La8IrZn2 (C2/m) | r²SCAN | Zn 3d electron count per atom (filled states) 9.9 | DOS-weighted average of E − EF over occupied Zn 3d states -7.08 eV
rhombohedral YMgRh4Sb2 (R-3m) | r²SCAN | Y 4d electron count per atom (filled states) 2.0 | DOS-weighted average of E − EF over occupied Y 4d states -2.70 eV | Rh 4d electron count per atom (filled states) 8.6 | DOS-weighted average of E − EF over occupied Rh 4d states -2.66 eV | Sb 5s electron count per atom (filled states) 1.5 | DOS-weighted average of E − EF over occupied Sb 5s states -10.87 eV